{"compound": "gas-phase reaction CH3C(CH3)2CH3 → CH3C(CH3)CH3 + CH3", "method": "a collision-limit estimate on CCSD(T)//PBE0-D3(BJ) with Lindemann falloff", "remark": "not checked against measurements", "log₁₀ kub (s⁻¹), upper bound at T = 300 °C and p(N₂) = 100 Pa": -12.7}
{"compound": "O-site F dopant in amorphous InGaZnO (In/Ga/Zn = 1/2/1)", "system": "Fermi level at Ec, μ referenced to ½E[F₂] and ½E[O₂]", "method": "HSE06", "remark": "a learned potential made the glass; not checked against measurements", "σ(E_f) over sites, q = +1 [eV]": 0.27}
{"compound": "amorphous HfO2 with 6.7 OH per nm²", "system": "O atom (bonded to H and C, and to Hf of the surface) of intact adsorbed CF3COOH, coverage 0.84 per nm²", "method": "r2SCAN+rVV10", "remark": "one small patch, and a learned potential made the glass; at best metastable, as a reacted form is lower; a bond of the surface opens", "r(O-H) [Å]": 0.97, "r(O-C) [Å]": 1.53, "O–Hf(surf) bond length [Å]": 2.32, "height relative to the topmost heavy atom of the surface before adsorption [Å]": -1.1}
{"compound": "hydrogenated silicon-rich silicon nitride (SRN, a-SiN:H, H atomic fraction 13%) represented by Si₅₂N₅₆H₁₆", "system": "reaction Si-N + NH3 → Si-NH2 + H-N of one molecule with one Si-N bond, at one 1.75 Å bond picked for a low transition state, with the attacked Si bonded to 3 N and 1 Si, and the leaving N to 1 H and 2 Si at angles of 109° and 123° to the bond, at the transition state", "method": "r2SCAN+rVV10", "remark": "the glass is a bond-switching model; the attacked bond doesn't fully break", "Bader atomic charge Q of the attacked silicon centre [e]": 2.62, "atoms-in-molecules (AIM) net charge of the leaving nitrogen [e]": -1.82, "net Bader charge on the reacting molecule's N [e]": -1.48, "Bader effective charge of the H atom that undergoes transfer [e]": 0.52}
{"compound": "the gas-phase reaction Hf(MeCp)2(CH3)2 + SiH3NHSiH3 → Hf(N(SiH3)2)(MeCp)(CH3)2 + MeCpH", "system": "second reactant: a molecular model of an imide bridge; surface modeled: silicon nitride; MeCpH: 1-methylcyclopentadiene", "method": "ωB97X-D3(BJ)", "reaction entropy change ΔS at 298 K and a pressure of 1 bar [J/(mol K)]": 32.3, "ΔZPE_rxn [kJ/mol]": -7.8}
{"compound": "Si2ON2", "space_group": "Cmc21", "system": "Ag on Si's site", "method": "HSE06", "minimum Ag–O interatomic distance in charge state -2 [Å]": 1.99, "Ag off-site displacement, q = -2 [Å]": 0.51, "minimum Ag–O interatomic distance in charge state -3 [Å]": 2.05, "Ag off-site displacement, q = -3 [Å]": 0.73}
{"compound": "the gas-phase dissociative ionization e⁻ + nHexNH2 → CH3CH2CH2CH2CH2CHNH2⁺ + H + 2 e⁻", "system": "parent molecule: hexylamine", "method": "PBE0-D3(BJ)//ωB97X-D3(BJ)", "thermochemical threshold Eth(0 K) [eV]": 9.23}
{"compound": "VSi₂", "space_group": "P6₂22", "system": "V excess of 0.2 at.%", "method": "PBEsol + dilute-defect thermodynamics", "remark": "the same calculation in r2SCAN missed its lab check on diffusion in compounds; a lower path may exist", "in-plane (⟂ c) effective diffusion activation energy at 300 °C, V vacancy mechanism, including formation and migration terms [eV]": 8.34, "Ea = E_f + Em for diffusion in the ab plane mediated by Si antisite-vacancy pairs at 300 °C, effective value [eV]": 13.19, "Q_eff (E_f + Em) for diffusion via V interstitials, ⊥ c, 300 °C [eV]": 5.51}
{"compound": "a-SiO₂ surface at a coverage of 4.1 OH/nm²", "system": "band of the antisymmetric Si-Cl stretch of Cl bonded to Si (3 modes per cell) at the reacting site after the step O-H* + Si2Cl6 → O-Si(SiCl3)Cl2* + HCl (SiCl3 = trichlorosilyl), 1.5 nm² per periodic cell", "method": "PBEsol", "remark": "not checked against measurements; one small patch, and a learned potential made the glass; the product may have lower forms; rough, from few k-points", "in-plane IR intensity per cell (x + y) [km/mol]": 350}
{"compound": "interstitial H in amorphous In-Zn oxide (In:Zn = 2:1)", "system": "168-atom sample no. 1", "method": "r2SCAN", "remark": "a learned potential made the glass; not checked against measurements", "mean relative energy of all O-site configurations vs. the lowest-energy structure found, charge +1 [eV]": 0.76, "spread (standard deviation) of the site energies over all O sites, charge state +1 [eV]": 0.38}
{"compound": "clean Ir(111)", "system": "Cl atom (bonded to 3 Ir of the surface) of reacted WCl6 (split into Cl5W (on Ir) and Cl (on Ir)), at a coverage of 0.98/nm²", "method": "PBEsol ΔSCF on r2SCAN+rVV10 geometries", "remark": "not checked against measurements; other products may be lower", "BE(Cl 2p3/2) + Φ(adsorbate-free surface) − BE(Cl 2p3/2, Cl bonded to W in WCl₆ gas) [eV]": -1.25}
{"compound": "insertion reaction NbCl₅ + SiH₂ → Nb(SiH₂Cl)Cl₄ in the gas phase", "method": "ωB97X-D3(BJ)", "reaction entropy change ΔS at 298 K and a pressure of 1 bar [J/(mol K)]": -151.3, "ΔZPE_rxn [kJ/mol]": 17.4}
{"compound": "Na_i in amorphous Ta₂N", "system": "initial guess: largest voids, structure relaxed, mean across sites", "method": "RPBE on r2SCAN geometries", "remark": "the same calculation in r2SCAN missed its lab check; a learned potential made the glass; the glass settled further at some sites; a lower path may be missing; single hops understate the barrier to diffusion", "activation energy of the lowest-barrier elementary jump [eV]": 2.36, "solution energy at the saddle point of the lowest-barrier hop, relative to bulk Na [eV]": 3.94}
{"compound": "N_i in an m-HfO₂(010) stack with Mo(110) electrodes on both sides", "system": "1.4 Å from the outermost electrode layer at interface 1, areal density 9.4×10¹³ cm⁻²", "method": "LAK", "remark": "one site in one model; only its sign was checked against measurements", "ΔSBH for electrons (positive = increase in effective work function) [eV]": 0.08}
{"compound": "monoclinic (P21/c) HfO2 with Ca on 3.12% of the cation sites and compensating vacancies on 1.56% of the O sites", "system": "clamped to the polar phase's (111) plane at -2% biaxial strain, in its own lowest orientation, one quasi-random Hf31CaO63 cell", "method": "LDA", "remark": "not checked against measurements; the monoclinic phase is strongly distorted", "tr(ε^S)/3 (static, relative)": 20.5, "clamped out-of-plane static permittivity, long axis ≈55° and twofold axis ≈55° from the film normal, normal within its acute angle": 19.9, "mean electronic dielectric constant": 4.92, "ε_min^S (static, smallest principal value)": 15.6, "intermediate principal component of the static permittivity tensor (clamped)": 19.8, "highest principal component of the static clamped-strain permittivity": 26.1}
{"compound": "W(110), with half a layer of O in threefold hollows (2×1)", "system": "reaction Hf(NEtMe)4 → C12H31HfN4* + H* (by C-H scission, on the surface's metal atoms; Hf(NEtMe)4 = tetrakis(ethylmethylamido)hafnium), 1.13 nm² cell, gas at 10 Pa", "method": "transition-state theory on optB88-vdW//r2SCAN+rVV10", "remark": "r2SCAN+rVV10 missed its lab check on sticking probabilities; assumes that the H is carried off; crowded by its periodic images; with estimated vibrations", "common logarithm of the net per-site reaction rate in s⁻¹ at 150 °C, competition from other reactions ignored": 4.1, "common logarithm of the net per-site reaction rate in s⁻¹ at 250 °C, competition from other reactions ignored": 4.1, "common logarithm of the net per-site reaction rate in s⁻¹ at 350 °C, competition from other reactions ignored": 4.0, "common logarithm of the net per-site reaction rate in s⁻¹ at 450 °C, competition from other reactions ignored": 4.0}
{"compound": "β-Si₃N₄(0001) with NH₂ and NH coverages of 6.0 and 6.0 nm⁻²", "system": "band of the skeletal bend at CH bonded to two C and Hf (mixed with the bend of CH bonded to two C and Hf; 2 modes per cell) at the reacting site after the step N-H* + Hf(MeCp)2Me(OMe) → N-Hf(MeCp)2(OMe)* + CH4, 1.5 nm² per periodic cell", "method": "r2SCAN+rVV10", "remark": "not checked against measurements; the product may have lower forms", "IR intensity per cell from the dynamic dipole normal to the surface [km/mol]": 12}
{"compound": "Al", "space_group": "Fm-3m", "system": "cleavage through a sheet of As on Al sites in the (111) plane, 3.63 As per nm² or 1 per 4 primitive cells of the plane, neutral cell, cut between atomic planes 2.30 Å apart, with As on the relaxed surface after cleaving", "method": "r2SCAN", "net Bader charge of arsenic [e]": -1.81, "shortest arsenic-aluminum distance [Å]": 2.488, "height h_As above the highest host surface atom [Å]": 0.53}
{"compound": "Si–N bond rupture upon HF attack on the silicon nitride model compound Si(NH₂)₂F-NHSiH₃ in aqueous media", "system": "extra explicit waters: 2, etchant: 1 M, mechanism: associative, path: alternative to the lowest found", "method": "r2SCAN-D4/SMD//B3LYP-D4", "remark": "this method missed its lab check; the vibrations don't confirm a saddle; ωB97M-V's Si-N barriers are far below those from measured etch rates", "Gibbs free energy barrier at 25 °C (largest rise from the reactants or any preceding minimum) [kJ/mol]": 48.5}
{"compound": "gas-phase dissociation GaMeBr2⁻ → GaMeBr⁻ + Br", "method": "ωB97M-V//ωB97X-D3(BJ)", "remark": "not checked against measurements", "E_diss at 0 K [eV]": 2.96}
{"compound": "the gas-phase dissociation CoOI → CoO + I", "method": "ωB97M-V//ωB97X-D3(BJ)", "remark": "not checked against measurements", "BDE at 0 K [eV]": 2.63}
{"compound": "amorphous 2:1:1 indium-gallium-zinc oxide", "system": "O atom (bonded to 1 In and 2 Ga at 1.89 to 2.17 Å), quenched structure 5, no defects", "method": "LAK on r2SCAN geometries", "remark": "such values missed their lab check; a learned potential made the glass", "nuclear quadrupole coupling constant C_Q of ¹⁷O [MHz]": 5.38}
{"compound": "InGaZnO₄", "space_group": "P2/m", "system": "W replacing Ga (W_Ga), ordered cation arrangement, net magnetization 0 μB (q = +3), 1 μB (q = +2)", "method": "DD-r2SCAN", "remark": "such values missed their lab check", "vertical photoluminescence energy for electron capture at charge +3 [eV]": 0.27, "Franck-Condon photoionization energy for electron release from charge +2 [eV]": 2.55, "vertical PL energy, valence band hole captured by the defect at q = +2 [eV]": 1.54, "vertical photoionisation energy for hole release from charge state +3 [eV]": 3.82}
{"compound": "gas-phase dissociative electron attachment e⁻ + GaCl2(OMe) → GaCl(OMe) + Cl⁻", "method": "ωB97M-V//ωB97X-D3(BJ)", "remark": "not checked against measurements", "thermochemical threshold Eth(0 K) [eV]": 0.61}
{"compound": "CH3C(O)CHCCH adsorbed on Sc/Si-terminated ScSi(010) (axes c < a < b)", "method": "rev-vdW-DF2", "remark": "the program warned about an electronic state", "d(C_ads–Sc_surf), shortest [Å]": 2.29, "d(C_ads–Si_surf), shortest [Å]": 1.94, "d(O_ads–Sc_surf), shortest [Å]": 2.00, "longest C-C bond length in the adsorbate [Å]": 1.50, "d(C–O) in the adsorbate [Å]": 1.31}
{"compound": "one Au atom on free-standing monolayer h-BN with a 21.8° tilt boundary of pentagons and heptagons, with B-B bonds", "method": "r2SCAN+rVV10", "remark": "not checked against measurements; from below, a trap on the path costs more to leave", "Ea for penetration of the sheet from above, from the landing site [eV]": 4.58, "crossing barrier from the lower face to the upper face, with the landed adatom as initial state [eV]": 3.92}
{"compound": "diamond cubic Si", "space_group": "Fd-3m", "system": "substitutional Fe impurity (Fe_Si), charge 0, spin 2, about Cs symmetry, nucleus: Si with 3 Si at 2.34 to 2.36 Å and 1 Fe at 2.44 Å, 2.44 Å from the atom with the most spin", "method": "r2SCAN on HSE06 geometries", "N↑ − N↓ in the atom's Voronoi cell [electrons]": -0.041}
{"compound": "the bcc Mo(110) / 4 atomic planes of bcc Nb(110) / bcc Mo(110) junction", "system": "listed from the bottom up, strained by up to 3.1%, close-packed rows parallel", "method": "r2SCAN", "remark": "an idealized interface", "net sheet charge density of the lower Mo (Bader partitioning) [e/nm²]": -2.5, "Bader charge per area on the Nb (positive = electron loss) [e/nm²]": 5.0, "net sheet charge density of the upper Mo (Bader partitioning) [e/nm²]": -2.5}
{"compound": "gaseous tBu⁺", "system": "singlet, cation of: tert-butyl radical", "method": "ωB97X-D3(BJ)", "shortest carbon–hydrogen bond length [Å]": 1.098, "max. C-H bond distance [Å]": 1.115, "internuclear distance of the C–C bond [Å]": 1.464}
{"compound": "Si–N bond cleavage in the silicon nitride cluster model Si(NH₂)₃-NH₂ by HF with HCl in aqueous solution", "system": "associative mechanism, 3 additional explicit waters, preformed etchant complex at 1 mol/L", "method": "r2SCAN-D4/SMD//B3LYP-D4", "remark": "this method missed its lab check", "G(reactant complex) − G(separated reactants) at 25 °C [kJ/mol]": -46.6, "relative Gibbs energy of TS1 (Si-F formation, 25 °C, separated reactants taken as zero) [kJ/mol]": -26.6, "relative Gibbs energy of intermediate 1 (adduct, 25 °C, separated reactants = 0) [kJ/mol]": -124.1, "Gibbs free energy of the second intermediate (adduct) relative to the separated reactants at 25 °C [kJ/mol]": -123.4, "G(TS2) − G(separated reactants) for the Si–N bond-breaking step at 25 °C [kJ/mol]": -80.2, "ΔGPC relative to isolated reactants (T = 25 °C) [kJ/mol]": -160.0}
{"compound": "3C-GaP", "system": "Fe replacing Ga (Fe_Ga)", "method": "HSE06", "minimum Fe–P interatomic distance in charge state 0 [Å]": 2.35, "Fe off-site displacement, q = 0 [Å]": 0.04, "minimum Fe–P interatomic distance in charge state -1 [Å]": 2.35, "Fe off-site displacement, q = -1 [Å]": 0.03, "minimum Fe–P interatomic distance in charge state -2 [Å]": 2.28, "Fe off-site displacement, q = -2 [Å]": 0.01}
{"compound": "VAl₃", "space_group": "I4/mmm", "system": "(213)-oriented surface, outer planes as cut: Al/V/Al/Al at depths of 0.0/0.4/0.7/1.1 Å, axes: 3.8 × 3.8 × 8.3 Å", "method": "r2SCAN+rVV10//rev-vdW-DF2", "remark": "not checked against measurements", "surface energy σ (at mid-range chemical potentials) [J/m^2]": 2.14}